DFT results

A (010)-oriented surface of PdAu4In2 (Cmmm) (terminated by half a plane of PdIn2, with 4 Au beneath) was studied in DFT (r2SCAN), where its isotropic surface stress f (tensile positive) equals 0.6 N/m.